Computed values

Calculations on the (11-20) surface of Nb2V2CN3 in P3m1 (4.3 Å film) with HSE06 hybrid DFT (remark: doubtful: the cells may be in different spin or electronic states, so their differences needn't come from the stated change) yield a workfunction of 3.95 eV.

Calculations on the vacancy-ordered double perovskite rubidium hexachlorozirconate(111) surface (17.5 Å thick) with DFT-LDA (remark: doubtful: it includes the strain energy of another functional's geometry) yield a surface energy γ of 0.09 J/m2.

Calculations on tetragonal Ag<sub>3</sub>Cu in P4/mmm, #123 with optB86b-vdW yield a mean density of states in a window of roughly ±0.2 eV centred on E<sub>F</sub> of 0.280 states/eV per atom and a ⟨v<sub>F</sub>⟩ of 10.07 10⁵ m/s.

With r2SCAN meta-GGA, we obtain for the tetragonal Ag<sub>2</sub>CuPS<sub>4</sub>(100) surface in I-4, #82 (5.5 Å thick) a surface energy γ of 0.42 J/m2.

With PBEsol+D3(BJ), we obtain for a neutral H vacancy in hexagonal LaHBr<sub>2</sub> in P6<sub>3</sub>/mmc, #194 (32-atom host supercell) a net spin magnetic moment per cell of 1 Bohr magnetons and a largest single-site spin moment (m<sub>max</sub>) of 0.246 Bohr magnetons.

With HISS, we obtain for a sheet of Mg2Ga2S5 in P-3m1 (1 layer) a calculated band gap E<sub>g</sub> of 3.08 eV.

With HSE06 hybrid DFT, we obtain for the (100) surface of AgSnBi in I4mm (6.7 Å film) (remark: doubtful: it includes the strain energy of another functional's geometry) a surface energy γ of 0.42 J/m2.

Calculations on Ga on the Sn site in rhombohedral PbSnS<sub>2</sub> in R-3m, #166 (1 out of 8) with HSE06 hybrid DFT yield a calculated energy gap between occupied and unoccupied states of 0.000 eV.

With r2SCAN+rVV10, we obtain for a neutral F interstitial in Sn2GeS2Se4 in P3m1 (36-atom cell, from the pure elements) (remark: doubtful: it includes the strain energy of another functional's geometry) a formation energy of -2.47 eV.

Calculations on tetragonal Sr<sub>3</sub>CaZn<sub>2</sub> in P4mm, #99 with MACE-MPA-0 (machine-learned potential) (remark: without LO-TO splitting) yield a highest Γ-point phonon frequency of 134 cm-1.

With r2SCAN+rVV10, we obtain for Mn on the Si site in CsCl-type ruthenium monosilicide (1 out of 16) a mean density of states in a window of roughly ±0.4 eV centred on E<sub>F</sub> of 0.176 states/eV per atom, a spin polarisation near the Fermi level of 20.53 %, a net spin magnetic moment per cell of 4.334 Bohr magnetons and a largest single-site spin moment (m<sub>max</sub>) of 3.819 Bohr magnetons.

With DFT (PBEsol), we obtain for trigonal Li<sub>9</sub>MgCo<sub>2</sub>O<sub>3</sub> in P-3m1, #164 a magnetization M of 0.21 μB per atom.